First-principles data

Calculations on LiIn$_5$S$_4$Se$_4$ (space group No. 111) (uniaxially strained by -1% along [110]) with DFT (PBEsol) yield a strain energy of 0.588 meV atom⁻¹ and a longitudinal stress in uniaxial tension (+) or compression (−) of -0.614 GPa.